Q: What does HSE06 give for C on O's site in HfZrO4 (P-1) (an ordered alloy, on the 2i site with 1 Hf + 2 Zr + 1 O neighbours at a mean 2.20 Å) (remark: the host's gap may be too narrow)?
A: The transition level (4+/3+) above E_v is 2.49 eV and the transition level (4+/3+) below E_c is 2.95 eV.

Q: What does r2SCAN+rVV10 give for a vacancy of S beside a vacancy of S in the same plane in free-standing monolayer GaS (remark: such values missed their lab check)?
A: The acceptor level (0/-) above E_v is 1.67 eV, the acceptor level (0/-) below E_c is 1.13 eV, the position of the 0/-1 defect transition level relative to E_vac is -4.82 eV, the double acceptor level (-/2-) above E_v is 2.72 eV, the double acceptor level (-/2-) below E_c is 0.09 eV and the position of the -1/-2 defect transition level relative to E_vac is -3.77 eV.